DFT results

Al8CoZn3O16 (P-4m2, #115) by r2SCAN+U → Co-site V_zz -0.114 ×10²¹ V/m², η_Q(Co) 0.00, Co quadrupolar coupling constant C_Q (absolute value) 1.16 MHz, highest-frequency Co NQR line 0.248 MHz
Rb4La3SbS8 (R-3m) by r2SCAN+rVV10 → La-site V_zz 7.47 ×10²¹ V/m², η_Q(La) 0.21, La quadrupolar coupling constant C_Q (absolute value) 37.2 MHz, highest-frequency La NQR line 7.94 MHz, Sb-site V_zz -2.62 ×10²¹ V/m², η_Q(Sb) 0.00
SnIrRhLaP (P4/nmm, #129) by r2SCAN → La-site V_zz -5.10 ×10²¹ V/m², η_Q(La) 0.00, La quadrupolar coupling constant C_Q (absolute value) 25.4 MHz, highest-frequency La NQR line 5.44 MHz, Rh-site V_zz -2.55 ×10²¹ V/m², η_Q(Rh) 0.00
Rh3MoV (C2/c, #15) by r2SCAN → V-site V_zz -0.87 ×10²¹ V/m², η_Q(V) 0.18, V quadrupolar coupling constant C_Q (absolute value) 1.10 MHz, highest-frequency V NQR line 0.234 MHz, Mo-site V_zz -1.21 ×10²¹ V/m², η_Q(Mo) 0.20
InRh2Si (P4/mmm, #123) by r2SCAN → Rh-site V_zz -1.15 ×10²¹ V/m², η_Q(Rh) 0.00, In-site V_zz -7.24 ×10²¹ V/m², η_Q(In) 0.00, In quadrupolar coupling constant C_Q (absolute value) 135 MHz, highest-frequency In NQR line 22.5 MHz
ZrCoAu (Cmcm) by r2SCAN → Zr-site V_zz 2.90 ×10²¹ V/m², η_Q(Zr) 0.54, Zr quadrupolar coupling constant C_Q (absolute value) 12.3 MHz, highest-frequency Zr NQR line 3.52 MHz, Co-site V_zz -4.76 ×10²¹ V/m², η_Q(Co) 0.36
Mn3CdCl8 (R-3m, #166) by r2SCAN+U+rVV10 → Cd-site V_zz 2.18 ×10²¹ V/m², η_Q(Cd) 0.00, Mn-site V_zz 0.90 ×10²¹ V/m², η_Q(Mn) 0.42, Mn quadrupolar coupling constant C_Q (absolute value) 7.19 MHz, highest-frequency Mn NQR line 2.09 MHz
Zn5MgCa2 (Cmcm, #63) by r2SCAN → Mg-site V_zz 1.62 ×10²¹ V/m², η_Q(Mg) 0.36, Mg quadrupolar coupling constant C_Q (absolute value) 7.77 MHz, highest-frequency Mg NQR line 2.27 MHz